{"compound": "(112̄0)-oriented rhombohedral NiAgAl₃ surface", "space_group": "R3m", "system": "4.2 Å thick film", "method": "HSE06", "workfunction [eV]": 4.4}
{"compound": "rhombohedral Ir₂PdSn₄", "space_group": "R3̄m", "method": "SevenNet-l3i5 (machine-learned potential)", "average volume per atom [Å3/atom]": 21}